First-principles data

According to band alignment (HSE06, as a correction to r2SCAN+rVV10), the Cs3BP2 (11-1) surface (C2/c, #15) (remark: about 0.7 eV less on a face of like energy) has a depth of the valence band edge below the water oxidation level at pH 7 with the HSE06 hybrid functional of -2.17 eV and a lesser of the H₂ and O₂ evolution margins in neutral water at the lowest-energy facet with the HSE06 hybrid functional of -2.17 eV.
At the band alignment (HSE06, as a correction to r2SCAN+rVV10) level, the orthorhombic Nd2S3 (013) surface (remark: about 1.7 eV more on a face of like energy) shows a depth of the valence band edge below the water oxidation level at pH 7 with the HSE06 hybrid functional of -0.09 eV.